Calculated properties

cubic gallium(III) arsenide, N-H pair (N_As–H_i), charge 0, spin 1/2, about C3v symmetry, nucleus: As with 4 Ga at 2.45 Å, 6.08 Å from the atom with the most spin, mean of 3 alike; r²SCAN on HSE06 geometries; quadrupole coupling eQVzz/h of ⁷⁵As -3.58 MHz; net spin on the atom (in its Voronoi cell) 0.020 electrons